First-principles data

When a neutral vacant sulfur site (VS) in ordered MoS₀.₅Te₁.₅ (P3m1) (calculated in a cell of 24 atoms) is calculated with HSE06 (remark: doubtful: the moment doesn't fit the electron count, so bands are partly filled on this k-mesh), the theoretical gap between filled and empty levels is 0.000 eV, the net spin moment of the cell is 0.500 μB and the largest spin moment on one atom is 0.429 μB.